First-principles data

Within DFT-r2SCAN, C solute at the CSL-matched Cu(111)‖Ti(0001) interface (energetically preferred site, coverage of one solute per 0.66 nm², surface cells matched 4:3, misorientation 30°, Ti in-plane strains -0.6% and -0.6%) (remark: an idealized interface, with no sites tried inside the Ti; a lower, rearranged form isn't counted) is found to have a d_min(C-Cu) at the C solute of 2.03 Å, a d_min(C-Ti) at the C solute of 2.03 Å and a V_Voronoi of the C solute of 8.8 Å^3.
Within DFT-r2SCAN, fcc Cu Σ3(112)[1-10] symmetrical tilt grain boundary with C solute (most energetically favourable site, 1 impurity atom per 0.63 nm²) is found to have a d_min(C-Cu) at the C solute of 1.98 Å, a QTAIM charge of the C solute of -1.03 e and a V_Voronoi of the C solute of 7.3 Å^3.